Simulation summary

HSE06 run on LuSbO4 (space group P2_1/c, #14) finished: calculated smallest valence-to-conduction band gap at the same k-point = 3.907 eV
r2SCAN run on MgScCuSn (space group F-43m, #216), using the MgScPdSn cell parameters finished: bulk resistivity at room temperature = 34.5 μΩ cm
PBEsol run on Ru6Zn2SiGe3 (space group I4mm) finished: DOS within ~0.4 eV of EF = 0.638 states/eV per atom, Voigt–Reuss–Hill shear modulus = 87.20 GPa, E_VRH = 232.0 GPa, highest zone-center phonon frequency of the computed cell = 309.8 cm⁻¹, polycrystalline Poisson's ratio ν (Hill average) = 0.330, polycrystalline longitudinal sound velocity = 5.775 km/s
r2SCAN run on NiNbAl2 (space group P4/mmm, #123) (remark: without LO-TO splitting) finished: top zone-centre optical mode = 402 cm⁻¹